Simulation summary

| Crystal | System | Functional | Remark | Result |
|---|---|---|---|---|
| a-InGaZnO4 | O atom (bonded to 1 In, 1 Ga and 1 Zn; 3.19 Å from the defect) at interstitial H (charge -1; as a hydroxyl; nearest metals Ga at 2.4 Å, Zn at 2.7 Å, In at 2.7 Å, Ga at 2.9 Å and Ga at 3.0 Å) | r2SCAN | such values missed their lab check; a learned potential made the glass; metals trap two of the electrons, and in HSE06 such forms are almost never as stable as charge +1; includes a lasting rearrangement of the glass; the sign means little, as η is near 1 | quadrupole coupling C_Q of ¹⁷O 4.37 MHz; field-gradient asymmetry η 0.95 |
| rearranged form of amorphous SiO2 with OH, after adsorbing 1.4 HCl per nm² | removal of one surface atom as H2O(g), 1.45 nm² cell | rev-vdW-DF2//r2SCAN+rVV10 | not checked against measurements; a rebuilt layer, which a real surface needn't reach; an upper bound; one patch of a glass that a learned potential made | removal energy (at the easiest site found, with any ligands taken from the surface) 0.86 eV |
| O diffusion along the Σ13 (510)[001] symmetric tilt grain boundary in bcc Mo | - | r2SCAN | this method missed its lab check | activation energy including any defect formation (along [001]) 0.63 eV; activation energy including any defect formation (along [1-50]) 2.43 eV |
| monoclinic HfO2 | point defect Pb(Hf), total magnetic moment 0 μB for q = 0 and 1 μB for q = -1 | HSE06 | one charge is never the lowest (negative U); from an extrapolated curve; such barriers missed their lab check, and real ones can be far lower | classical capture barrier from the configuration-coordinate curves (electron capture at charge 0) 0.32 eV |